r²SCAN+rVV10 predicts that rock salt PbTe in No. 225 (evaluated at temperature T = 300 K) has a cubic anharmonic force as a percentage of the harmonic force at classical thermal displacements of 26, a four-phonon share of heat-carrying phonon scattering in per cent of 20 and a Wigner coherence term as a percentage of total κL of 5.
HSE06 + spin-orbit coupling gives NaInSe2 in No. 166 an intrinsic carrier concentration ni at T = 900 K of 2.7e+15 cm⁻³.